First-principles data

| formula | space group | system | functional | remark | electron effective mass m* [m_e] |
|---|---|---|---|---|---|
| TlInTe5 (thallium indium telluride) | I-4, #82 | - | DFT-PBEsol | doubtful | 0.15 |
| FeAs4 | C2/c | - | DFT-r2SCAN | - | 0.49 |
| AlAs2Ga2P | Cm, #8 | - | SCAN | doubtful | 0.10 |
| WMoTe4 | Pmma | sheet, 2 layers | LDA (VWN) | doubtful | 1.32 |
| Be2CdSe3TeZn | Pmm2, #25 | - | PBE+U | - | 0.15 |
| Hf2ZrS4Se2 | C2/m | - | DFT-r2SCAN | doubtful | 0.61 |
| AgAlCl4 | C2/m | sheet, 1 layer | DFT (LDA) | - | 0.42 |
| Ge2SbScSe5 | P3m1, #156 | - | DFT (LDA) | - | 0.60 |